Simulation summary

RPBE ΔSCF on r2SCAN+rVV10 geometries predicts that a Mo atom (bonded to 2 O and 2 Cl, and to 2 Mo of the surface) of intact adsorbed MoO2Cl2 on clean (110) surface of molybdenum (θ = 0.89 nm⁻²) (remark: its lab check passed, but had no case like this; partly dissociated, with a bond stretched by over 18%; at best metastable, as a reacted form is lower; less sure for a transition metal in a compound) has a BE(Mo 3d5/2) relative to the Fermi edge with single-line experimental calibration of 228.08 eV and a Mo 3d5/2 relative binding energy (substrate line set to zero) of 0.18 eV.
r2SCAN ΔSCF on r2SCAN+rVV10 geometries gives a Mo atom (in ClMoO2; bonded to 2 O and Cl, and to O of the surface) of the adsorbed product of the step O-H* + MoO2Cl2 → O-MoO2Cl* + HCl on OH-terminated Si(111) (one OH per surface Si atom) (θ = 0.87 nm⁻²) (remark: its lab check passed, but had no case like this; an idealized termination; its calibration, in a metal, may not carry over; the product may have lower forms; less sure, as electrons probably drifted into a level that the hole pulls down; functionals disagree widely; less sure for a transition metal in a compound) a BE(Mo 3d5/2) relative to E_vac of the surface prior to adsorption (single-line experimental calibration) of 236.01 eV.
HSE06 ΔSCF on r2SCAN+rVV10 geometries predicts that a Mo atom (in Cl4MoO; bonded to O and 4 Cl, and to O of the surface) of reacted MoOCl4 (split into Cl3MoO (on O) and Cl (on Hf)) on amorphous HfO₂ with 6.7 OH groups/nm² (θ = 0.84 nm⁻²) (remark: its lab check passed, but had no case like this; one small patch, and a learned potential made the glass; its calibration, in a metal, may not carry over; other products may be lower; less sure, as electrons probably drifted into a level that the hole pulls down; functionals disagree widely; less sure for a transition metal in a compound) has a BE(Mo 3d5/2) relative to E_vac of the surface prior to adsorption (single-line experimental calibration) of 238.06 eV.
PBEsol ΔSCF on r2SCAN+rVV10 geometries gives a Mo atom (in C12H31MoN4; bonded to 4 N, and to O of the surface) of reacted Mo(NtBu)2(NMe2)2 (turned into C12H31MoN4 (with H from the slab, on O)) on amorphous SiO₂ with 4.1 OH groups/nm² (θ = 0.34 nm⁻²) (remark: its lab check passed, but had no case like this; one small patch, and a learned potential made the glass; the surface is metastable, as it has a lower form; its calibration, in a metal, may not carry over; other products may be lower; less sure for a transition metal in a compound) a BE(Mo 3d5/2) relative to E_vac of the surface prior to adsorption (single-line experimental calibration) of 235.41 eV.
HSE06 ΔSCF on r2SCAN+rVV10 geometries predicts that a Mo atom (bonded to 4 N) of intact adsorbed Mo(NMe2)4 on amorphous Al₂O₃ with 7.2 OH groups/nm² (θ = 0.90 nm⁻²) (remark: its lab check passed, but had no case like this; one small patch, and a learned potential made the glass; the surface is metastable, as it has a lower form; its calibration, in a metal, may not carry over; at best metastable, as a reacted form is lower; less sure for a transition metal in a compound) has a BE(Mo 3d5/2) relative to E_vac of the surface prior to adsorption (single-line experimental calibration) of 234.93 eV.
HSE06 ΔSCF on r2SCAN+rVV10 geometries gives a Mo atom (in F5Mo; bonded to 5 F, and to O of the surface) of reacted MoF6 (split into F5MoO (with O from the slab, on Ti) and F (on Ti)) on hydroxylated anatase TiO2(001), with 4.7 terminal OH per nm² (coverage 0.78 per nm²) (remark: its lab check passed, but had no case like this; the real surface's full reconstruction is left out; its calibration, in a metal, may not carry over; other products may be lower; less sure, as electrons probably drifted into a level that the hole pulls down; functionals disagree widely; less sure for a transition metal in a compound) a BE(Mo 3d5/2) relative to E_vac of the surface prior to adsorption (single-line experimental calibration) of 241.25 eV.
PBEsol ΔSCF on r2SCAN+rVV10 geometries predicts that a Mo atom (in C8H22MoN4; bonded to H and 4 N, and to 2 W of the surface) of reacted Mo(NMe2)4 (split into C8H22MoN4 (on W) and 2 × H (on W)) on clean (110) surface of tungsten (θ = 0.88 nm⁻²) (remark: its lab check passed, but had no case like this; its calibration, in a metal, may not carry over; other products may be lower; less sure for a transition metal in a compound) has a BE(Mo 3d5/2) relative to the Fermi edge with single-line experimental calibration of 228.04 eV.
r2SCAN ΔSCF on r2SCAN+rVV10 geometries gives a Mo atom (in C12H10Mo; bonded to 10 C, and to 2 Ru of the surface) of reacted Mo(C6H6)2 (split into C12H10Mo (on Ru) and 2 × H (on Ru)) on clean (0001) surface of ruthenium (θ = 0.99 nm⁻²) (remark: its lab check passed, but had no case like this; its calibration, in a metal, may not carry over; other products may be lower; less sure for a transition metal in a compound) a BE(Mo 3d5/2) relative to the Fermi edge with single-line experimental calibration of 227.93 eV.
r2SCAN ΔSCF predicts that a Mo atom (bonded to 11 Mo at 2.52 to 3.18 Å; bonded to the added Mo; in the electrode's outer plane) at Mo on Al's site (1.9 Å into the amorphous Al2O3 from the electrode's outer plane) in a stack of Mo(110)–amorphous Al₂O₃–Mo(110) junction with O added at an areal density of 6.2 nm⁻² (remark: atoms' shifts narrowly missed their lab check; one small model of the interface; the stack has a lower, rebuilt form; includes a wider rearrangement of the stack) has a Mo 3d5/2 XPS peak position in binding energy (EF = 0, calibrated to one measured peak) of 227.75 eV and a Mo 3d XPS peak shift on the binding-energy scale, measured from the mean position inside the defect-free electrode of -0.32 eV.
RPBE ΔSCF on r2SCAN+rVV10 geometries predicts that a Mo atom (bonded to 5 Cl, and to N of the surface) of intact adsorbed MoCl5 on bare TiN (100) substrate (θ = 0.86 nm⁻²) (remark: its lab check passed, but had no case like this; may be in another magnetic state; its calibration, in a metal, may not carry over; less sure for a transition metal in a compound) has a BE(Mo 3d5/2) relative to the Fermi edge with single-line experimental calibration of 228.27 eV.
r2SCAN ΔSCF on r2SCAN+rVV10 geometries gives a Mo atom (bonded to 2 O and 2 Cl, and to O of the surface) of intact adsorbed MoO2Cl2 on Si₀.₅Ge₀.₅(100) surface with OH bound to the Si atom and H to the Ge atom of each dimer, on alternating sides of the row (θ = 0.82 nm⁻²) (remark: its lab check passed, but had no case like this; one random arrangement of the alloy; its calibration, in a metal, may not carry over; at best metastable, as a reacted form is lower; less sure, as electrons probably drifted into a level that the hole pulls down; functionals disagree widely; less sure for a transition metal in a compound) a BE(Mo 3d5/2) relative to E_vac of the surface prior to adsorption (single-line experimental calibration) of 236.21 eV.
PBEsol ΔSCF on r2SCAN+rVV10 geometries gives a Mo atom (in Cl4Mo; bonded to 4 Cl, and to 3 Rh of the surface) of the adsorbed product of the step MoCl5 → MoCl4* + Cl* on clean (111) surface of rhodium (θ = 1.01 nm⁻²) (remark: its lab check passed, but had no case like this; its calibration, in a metal, may not carry over; the product may have lower forms; about the mean of a spin-split line; less sure for a transition metal in a compound) a BE(Mo 3d5/2) relative to the Fermi edge with single-line experimental calibration of 228.37 eV.
r2SCAN ΔSCF on r2SCAN+rVV10 geometries gives a Mo atom (bonded to 6 F, and to Ru of the surface) of intact adsorbed MoF6 on bare RuAl(110) (coverage 1.00 per nm²) (remark: its lab check passed, but had no case like this; partly dissociated, with a bond stretched by over 18%; its calibration, in a metal, may not carry over; at best metastable, as a reacted form is lower; less sure for a transition metal in a compound) a BE(Mo 3d5/2) relative to the Fermi edge with single-line experimental calibration of 230.22 eV.
r2SCAN ΔSCF on r2SCAN+rVV10 geometries gives a Mo atom (bonded to 6 C, and to Ni of the surface) of intact adsorbed Mo(CO)6 on clean (010) face of orthorhombic NiSi (Pnma, shortest axis b) (θ = 0.89 nm⁻²) (remark: its lab check passed, but had no case like this; the thin slab distorts; the surface is metastable, as it has a lower form; its calibration, in a metal, may not carry over; at best metastable, as a reacted form is lower; a bond of the surface opens; less sure for a transition metal in a compound) a BE(Mo 3d5/2) relative to the Fermi edge with single-line experimental calibration of 228.10 eV.